When Li2Po in Fm-3m is calculated with r2SCAN+rVV10, the nearest-neighbour Li–Po distance is 2.89 Å. When KNaAgP in P21/m is calculated with r2SCAN+rVV10, the nearest-neighbour Ag–P distance is 2.44 Å, the nearest-neighbour Na–P distance is 2.96 Å and the nearest-neighbour K–Na distance is 3.21 Å. We ran r2SCAN meta-GGA on ZnCuSb2 in Amm2 and found that its nearest-neighbour Cu–Zn distance is 2.55 Å, its nearest-neighbour Cu–Sb distance is 2.67 Å and its nearest-neighbour Zn–Sb distance is 2.68 Å. We ran r2SCAN meta-GGA on PdRhHf2 in C2/m and found that its nearest-neighbour Hf–Rh distance is 2.66 Å and its nearest-neighbour Hf–Pd distance is 2.76 Å.